With PET-OMat-S (machine-learned potential), we obtain for rhombohedral BaCu$_{2}$In in R$\bar{3}$m, #166 a ΔE$_{f}$ of -0.2 eV atom⁻¹.
Calculations on orthorhombic BaYPd$_{2}$Al$_{4}$ in Amm2, #38 with r2SCAN+SOC yield a ΔE$_{f}$ of -0.6 eV atom⁻¹.
Calculations on Ag2ScGaSSe3 in P1 with SG4 yield a ΔE$_{f}$ of -0.7 eV atom⁻¹.
With PET-OMAD-S (machine-learned potential), we obtain for tetragonal LaScSi in P4/nmm, #129 a ΔE$_{f}$ of -0.6 eV atom⁻¹.
With HSE06, we obtain for tetragonal Hf$_{2}$MoSb in P4/mmm, #123 (remark: doubtful: it includes the strain energy of another functional's geometry) a ΔE$_{f}$ of -0.4 eV atom⁻¹.
With r2SCAN, we obtain for orthorhombic HfNb$_{3}$Ta$_{4}$Ge$_{4}$ in Amm2, #38 a ΔE$_{f}$ of -0.4 eV atom⁻¹.
With vdW-DF2, we obtain for trigonal ZrVS$_{3}$Te in P3m1, #156 a ΔE$_{f}$ of -1.1 eV atom⁻¹.
Calculations on monoclinic BaSrTiS$_{4}$ in P2$_{1}$/m, #11 with SCAN+rVV10 (remark: doubtful: it includes the strain energy of another functional's geometry) yield a ΔE$_{f}$ of -2.1 eV atom⁻¹.
Calculations on rhombohedral SrZrN$_{2}$ in R$\bar{3}$m, #166 with PBEsol yield a ΔE$_{f}$ of -1.5 eV atom⁻¹.
Calculations on monoclinic Hf$_{2}$ZrS$_{2}$TeSe$_{3}$ in Cm, #8 with rVV10 yield a ΔE$_{f}$ of -1.3 eV atom⁻¹.
Calculations on SnPbSeTe in P63mc with r2SCAN+rVV10+SOC (remark: doubtful: it includes the strain energy of another functional's geometry) yield a ΔE$_{f}$ of -0.2 eV atom⁻¹.
Calculations on tetragonal LaZnAl$_{2}$Si in I4mm, #107 with LDA (remark: doubtful: it includes the strain energy of another functional's geometry) yield a ΔE$_{f}$ of -0.5 eV atom⁻¹.